Computed values

Task: estimate the r²SCAN result for NiEuAs (No. 194).
Answer: density 7.88 g/cm3, energy above the lowest-energy combination of other phases -18 meV/atom, cohesive energy per atom 4.21 eV/atom and total DOS at the Fermi energy 1.19 per eV per atom

Task: estimate the r2SCAN+U+rVV10 result for cesium chromium tribromide (No. 140).
Answer: density 4.69 g/cm3 and total DOS at the Fermi energy 0.076 per eV per atom